Calculations on C10H8Br2CdN2 (C2/c) with r2SCAN+rVV10 yield a me* of 3.90 m_e.